Simulation summary

formula & space group & system & theory & remark & result \\
\hline
AuSbTe$_{2}$ & R3m & - & PBE+D3(BJ) & - & density of states within about 0.2 eV of the Fermi energy 0.599 states/eV per atom; average Fermi velocity 8.073 10⁵ m/s \\
Si$_{2}$CGe & P3m1 & -2% (10$\bar{1}$0) biaxial strain & LDA & - & density of states within about 0.2 eV of the Fermi energy 0.216 states/eV per atom; strain energy E$_{s}$ 8.822 meV per atom; average in-plane stress (σ$_{xx}$ + σ$_{yy}$)/2 (tensile > 0) -5.159 GPa \\
Co$_{2}$InSb & P2$_{1}$ & ε_[001] = +1.5%, uniaxial & PBEsol & doubtful: the average over energy may be far from the value at the Fermi level itself, and can even change the other way & density of states within about 0.2 eV of the Fermi energy 0.601 states/eV per atom \\
In$_{2}$Te$_{3}$ & - & atomically thin sheet, biaxial strain ε$_{∥}$ = -1% & PBE & - & density of states within about 0.2 eV of the Fermi energy 0.381 states/eV per atom \\
ZrTi$_{3}$N$_{4}$ & Pm$\bar{3}$m & +2% axial strain along [001] at fixed cross-section & LDA (VWN) & - & density of states within about 0.2 eV of the Fermi energy 0.427 states/eV per atom \\
AlGa & P4/mmm & external pressure of 8 GPa & PBEsol & doubtful & density of states within about 0.2 eV of the Fermi energy 0.354 states/eV per atom \\
Pt2MnGa & Fm-3m & - & PBEsol & - & density of states within about 0.2 eV of the Fermi energy 0.506 states/eV per atom; average Fermi velocity 6.196 10⁵ m/s; spin polarization P close to the Fermi level -17.58 %; largest atomic spin magnetic moment 3.592 μ_B \\
B2 InY & Pm$\bar{3}$m & lattice parameters set to MgY values & PBEsol+SOC & - & density of states within about 0.2 eV of the Fermi energy 0.599 states/eV per atom; average Fermi velocity 4.523 10⁵ m/s \\